{"compound": "CaRuIrSi₂", "space_group": "I4̄m2", "system": "(100) facet, d_slab = 6.2 Å", "method": "r²SCAN+SOC", "density of states within about 0.2 eV of the Fermi level [states/eV per atom]": 0.584}
{"compound": "NiGaSn", "space_group": "F4̄3m", "system": "neutral O at an interstitial site, 24-atom cell, μi = μi(pure element)", "method": "r²SCAN+rVV10", "defect formation energy [eV]": 1.4}
{"compound": "Ca5Pd2Ge", "space_group": "Fmmm", "system": "Ni substituting for Pd, 1 in 8", "method": "DFT-PBEsol", "density of states within about 0.4 eV of the Fermi level [states/eV per atom]": 0.532}
{"compound": "BaCaMgTe3", "space_group": "Cmcm", "system": "neutral Te vacancy (6-fold site), 36-atom cell", "method": "hybrid DFT (HSE06)", "calculated widest gap near the Fermi level [eV]": 1.472, "calculated gap between filled and empty levels [eV]": 1.472}
{"compound": "PtSbTe", "space_group": "P2₁3", "method": "MS-PBEl", "density of states within about 0.4 eV of the Fermi level [states/eV per atom]": 0.460}
{"compound": "Ta₂MoSi₂", "space_group": "P4/mbm", "system": "(100) facet, d_slab = 6.5 Å", "method": "DFT-PBEsol", "ionization potential [eV]": 4.5}
{"compound": "In₇GaP₆As₂", "space_group": "Pm", "method": "hybrid DFT (HSE06)", "calculated widest gap near the Fermi level [eV]": 1.146, "calculated gap between filled and empty levels [eV]": 1.146}
{"compound": "ScGe₂", "space_group": "Cmcm", "system": "Ga replacing Ge (next to 2 Ge and 6 Sc), 1 in every 36 substituted", "method": "AM05", "density of states within about 0.4 eV of the Fermi level [states/eV per atom]": 0.437}
{"compound": "LiAlPb2O6", "space_group": "R3", "system": "Hg substituting for Li, 1 in 4", "method": "DFT (r2SCAN)", "substitution energy [eV]": 4.2}
{"compound": "NiPt2Ag5", "space_group": "Cmmm", "method": "hybrid DFT (HSE06)", "energy of formation [eV per atom]": 0.0}
{"compound": "Ge₂AlTaO₆", "system": "Cu replacing Ge in a sheet, 1 in every 6 substituted", "method": "DFT (r2SCAN)", "net spin moment of the cell [μB]": 1, "largest spin moment on one atom [μB]": 0.503}
{"compound": "delafossite AgInO2", "space_group": "R-3m", "system": "(10-10) surface, 3.8 Å film", "method": "DFT-PBEsol", "work function [eV]": 5.3}
{"compound": "Sc₂Co₂Si", "space_group": "C2/c", "method": "r²SCAN+rVV10", "remark": "doubtful: it includes the strain energy of another functional's geometry", "energy of formation [eV per atom]": -0.5}
{"compound": "Ta8Pd", "space_group": "I4/mmm", "method": "hybrid DFT (HSE06)", "calculated band gap [eV]": 0.0}
{"compound": "Na₂YTlBr₆", "space_group": "R3", "system": "Co replacing Tl, 1 in every 4 substituted", "method": "hybrid DFT (HSE06)", "lattice constant a [Å]": 7.427, "lattice constant c [Å]": 21.18, "change in volume per atom [%]": -1.886}
{"compound": "CdSn2I6", "space_group": "C2/m", "system": "neutral I interstitial, 27-atom cell, from the pure elements", "method": "DFT (LDA)", "remark": "doubtful: it includes the strain energy of another functional's geometry", "defect formation energy [eV]": 0.0}